P21/c monoclinic HfO2 with cation-site Ta (6.25%) and anion-site N (3.12%), 0 GPa, Hf30Ta2O62N2 quasirandom supercell, single configuration
functional: r2SCAN+rVV10
Q_Bader(Ta), mean: 2.95 e
Q_Bader(Hf), mean: 2.72 e
Q_Bader(O), mean: -1.36 e
Q_Bader(N), mean: -1.68 e